Crystal	Symmetry	Case	Method	Remark	Result	expt.
cubic ScCd<sub>3</sub>C	Pm-3m	-	PET-OMat-S (machine-learned potential)	-	lowest optical phonon at the zone centre (negative if imaginary) -84.26 cm⁻¹	-
TiSnSe<sub>2</sub>S<sub>2</sub>	-	sheet	PBEsol	doubtful	work function 6.00 eV	-
tetragonal BaHfFe<sub>2</sub>Si<sub>2</sub>	P4mm	ε<sub>biax</sub> = -0.8% in the (100) plane	LDA	-	density of states within about 0.2 eV of the Fermi level 0.699 states/eV per atom; energy relative to the unstrained cell 1.202 meV/atom; mean in-plane stress, positive in tension -1.176 GPa	-
trigonal Ba<sub>2</sub>GeVS<sub>6</sub>	P-3m1	-	PBEsol	-	magnetic moment 0.10 μB/atom	-
rhombohedral CaCdF<sub>2</sub>I<sub>2</sub>	R-3m	-	PET-MAD-S 1.6+D3(BJ) (machine-learned potential)	-	elastic constant C11 29.55 GPa; elastic constant C12 6.27 GPa; elastic constant C13 5.69 GPa; elastic constant C33 42.35 GPa; elastic constant C44 -22.70 GPa	-
trigonal calcium phosphide (Ca<sub>3</sub>P<sub>2</sub>)	P-3m1	+2% [11-20] uniaxial strain	PBEsol	-	lattice constant a 4.759 Å; lattice constant c 6.345 Å; density 2.416 g/cm³; mean distance to the nearest neighbour 2.870 Å; shortest distance from Ca to its first shell of neighbours 2.823 Å; longest distance from Ca to its first shell of neighbours 3.428 Å	unstrained Ca3P2 (phase not stated): density 2.51 g/cm³
trigonal MoReP<sub>2</sub>	P-3m1	-	PBE	-	volume 14.4 Å³/atom	-
trigonal SrAl<sub>2</sub>Ge<sub>2</sub>	P-3m1	same cell size and shape as CaAl<sub>2</sub>Ge<sub>2</sub>	PBE	-	density of states within about 0.2 eV of the Fermi level 0.127 states/eV per atom	-